Calculated properties

KAsS2 [#164]
functional: PET-OMat-S+D3(BJ) (machine-learned potential)
formation energy from the elements: -0.66 eV atom⁻¹

RuGe2Al6 [P-62m]
functional: DFT (PBEsol)
formation energy from the elements: -0.22 eV atom⁻¹

TaNbSi4 [Cm]
functional: PET-MAD-S 1.6 (machine-learned potential)
formation energy from the elements: -0.08 eV atom⁻¹

AgAlSiO4 [I-4]
functional: DFT (r2SCAN)
formation energy from the elements: -2.55 eV atom⁻¹

Cu2BiYO4 [#164], periodic 1/1 multilayer
functional: DFT (PBEsol)
formation energy from the elements: -1.65 eV atom⁻¹

In2Al3P5 [R-3m]
functional: DFT (PBEsol)
formation energy from the elements: -0.22 eV atom⁻¹

Y3LaBa3O9 [#146]
functional: DFT (LDA)
formation energy from the elements: -3.54 eV atom⁻¹

HgRbF [#129]
functional: PBEsol+D3
remark: doubtful: it relaxed to a cell whose proportions differ from the given one's by over 8%
formation energy from the elements: -1.78 eV atom⁻¹

AgAuZr2 [#25]
functional: r²SCAN+rVV10
remark: doubtful: it includes the strain energy of another functional's geometry
formation energy from the elements: -0.28 eV atom⁻¹

CdHg2Zn2Se5 [I-4m2]
functional: DFT (LDA)
remark: doubtful: it includes the strain energy of another functional's geometry
formation energy from the elements: -0.40 eV atom⁻¹

B4PAs2Sb [R3m]
functional: MS0
formation energy from the elements: -0.03 eV atom⁻¹

Cu2AlBa [#160]
functional: r²SCAN+D3(BJ)
formation energy from the elements: -0.11 eV atom⁻¹

SnInAu [#131]
functional: DFT (LDA)
formation energy from the elements: -0.24 eV atom⁻¹

SnCdAu2S4 [#121]
functional: DFT (PBEsol)
formation energy from the elements: -0.22 eV atom⁻¹

Ag4CdCaS4 [#12]
functional: PET-OMAD-S+D3(BJ) (machine-learned potential)
formation energy from the elements: -0.60 eV atom⁻¹

Mg4SnSe5 [Immm]
functional: r²SCAN+rVV10
remark: doubtful: it includes the strain energy of another functional's geometry
formation energy from the elements: -1.21 eV atom⁻¹

MgSc2S4 [#160]
functional: hybrid DFT (HSE06)
formation energy from the elements: -1.83 eV atom⁻¹

Sc4Ga2CN [P-3m1]
functional: PET-MAD-S 1.6 (machine-learned potential)
formation energy from the elements: -1.01 eV atom⁻¹

TaNb2HfC4 [P3m1]
functional: hybrid DFT (HSE06)
formation energy from the elements: -0.24 eV atom⁻¹

YLu3Al4 [Im-3m]
functional: r²SCAN+SOC
formation energy from the elements: -0.43 eV atom⁻¹

AlGaB2P4 [#6]
functional: hybrid DFT (HSE06)
formation energy from the elements: -0.25 eV atom⁻¹

AgVGe [P4/nmm]
functional: BLYP
formation energy from the elements: 0.17 eV atom⁻¹

Ga3V2 [#12]
functional: DFT (r2SCAN)
formation energy from the elements: -0.19 eV atom⁻¹

Ni2CdCa2 [#71]
functional: DFT (PBEsol)
formation energy from the elements: -0.19 eV atom⁻¹